{"formula": "MgAl₄V₃O₁₆B₄", "sg": "Pm", "xc": "r2SCAN+DMFT at 600 K, paramagnetic", "maximum root-mean-square z component of the instantaneous local moment in DMFT [μ_B]": 3.01, "largest screened local moment along one axis from paramagnetic DMFT [μ_B]": 2.94, "calculated energy gap of the paramagnetic state from dynamical mean-field theory [eV]": 3.6}
{"formula": "CrIn₃O₆", "sg": "R-3", "xc": "r2SCAN+DMFT at 600 K, paramagnetic", "maximum root-mean-square z component of the instantaneous local moment in DMFT [μ_B]": 3.06, "largest screened local moment along one axis from paramagnetic DMFT [μ_B]": 2.93, "calculated energy gap of the paramagnetic state from dynamical mean-field theory [eV]": 2.1}
{"formula": "Cu₂GdO₄", "sg": "C2/c", "xc": "r2SCAN+DMFT at 600 K, paramagnetic", "maximum root-mean-square z component of the instantaneous local moment in DMFT [μ_B]": 0.91, "largest screened local moment along one axis from paramagnetic DMFT [μ_B]": 0.71}
{"formula": "Co3MoN4", "sg": "P-43m", "case": "double counting: fixed, bands: r2scan, kelvin: 600", "xc": "r2SCAN+DMFT at 600 K with a fixed double counting, paramagnetic", "maximum root-mean-square z component of the instantaneous local moment in DMFT [μ_B]": 1.70}